Computed values

When Bi4 Cs1 Sb1 V3 (P6/mmm) is calculated with r²SCAN, the mass per unit volume is 7.63 g cm⁻³, the formation energy with respect to competing phases is 3 meV/atom, the cohesive energy E_c is 3.17 eV atom⁻¹ and the density of states at the Fermi level is 0.40 per eV per atom.

When Ag1 Cr1 F6 K1 (P2/m) is calculated with r2SCAN+U, the mass per unit volume is 3.72 g cm⁻³ and the formation energy with respect to competing phases is 42 meV/atom.

We ran r²SCAN on F2 O4 S1 Sr2 (C2/c) and found that its mass per unit volume is 4.12 g cm⁻³ and its cohesive energy E_c is 5.21 eV atom⁻¹.

We ran r2SCAN+rVV10 on Cu1 Lu1 Se2 (P3m1) and found that its mass per unit volume is 7.52 g cm⁻³, its formation energy with respect to competing phases is 14 meV/atom and its cohesive energy E_c is 4.88 eV atom⁻¹. As measured, Cu1 Lu1 Se2 (trigonal, P-3) has a density of 7.35 g/cm³ (X-ray).

We ran r2SCAN+rVV10 on RbAl(OH)4 (I-4) and found that its mass per unit volume is 2.55 g cm⁻³ and its cohesive energy E_c is 4.31 eV atom⁻¹.

When Na2InSbS4 (R-3m) is calculated with r²SCAN, the mass per unit volume is 3.89 g cm⁻³ and the formation energy with respect to competing phases is 36 meV/atom.

When Pb2 Pd3 S2 (Cmmm) is calculated with PBE, the mass per unit volume is 8.53 g cm⁻³, the formation energy with respect to competing phases is 133 meV/atom, the cohesive energy E_c is 3.60 eV atom⁻¹ and the density of states at the Fermi level is 0.26 per eV per atom. Experiment gives Pb2 Pd3 S2 (laflammeite, monoclinic) a density of 9.41 g/cm³ (natural mineral, calculated from X-ray cell).

When YNbCo4Sn2 (P4/mmm) is calculated with r²SCAN, the mass per unit volume is 8.74 g cm⁻³, the formation energy with respect to competing phases is 96 meV/atom, the cohesive energy E_c is 4.73 eV atom⁻¹ and the density of states at the Fermi level is 0.18 per eV per atom.

When zinc-blende mercuric selenide is calculated with PBE, the mass per unit volume is 7.57 g cm⁻³, the formation energy with respect to competing phases is -203 meV/atom, the cohesive energy E_c is 1.61 eV atom⁻¹ and the density of states at the Fermi level is 0.01 per eV per atom. Experimentally, it has a density of 8.24 g/cm³ (tiemannite, calculated from X-ray cell) and a cohesive energy of 1.82 eV per atom (298 K).

We ran r²SCAN on Cu4 Ti2 Zn1 (R-3m) and found that its mass per unit volume is 7.45 g cm⁻³, its formation energy with respect to competing phases is 52 meV/atom, its cohesive energy E_c is 3.89 eV atom⁻¹ and its density of states at the Fermi level is 0.55 per eV per atom.

We ran r2SCAN+rVV10 on ThNBr (thorium nitride bromide) (P63/mmc) (spin polarisation off) and found that its mass per unit volume is 8.15 g cm⁻³ and its cohesive energy E_c is 6.09 eV atom⁻¹.

We ran r2SCAN+rVV10 on RuP4 (ruthenium tetraphosphide) (C2221) and found that its mass per unit volume is 4.84 g cm⁻³, its formation energy with respect to competing phases is 35 meV/atom and its cohesive energy E_c is 4.68 eV atom⁻¹. In the lab, RuP4 (r (CdP4 type), P21/c) shows a density of 4.86 g/cm³ (298 K, X-ray density).